Simulation summary

Crystal, Symmetry, Functional, Remark, Result
Hg2STe, P3m1, DFT-PBEsol, -, atomic volume 30.0 Å³/atom
W3ReS8, Pmm2, PBE+D3(BJ), -, theoretical band gap Eg 0.00 eV
ScInH2F2, R3m, rev-vdW-DF2, -, theoretical band gap Eg 0.77 eV
ordered AlP0.375As0.625, Amm2, PET-OMat-S (machine-learned potential), without LO-TO splitting, highest-frequency Γ mode without LO–TO splitting 415 cm^-1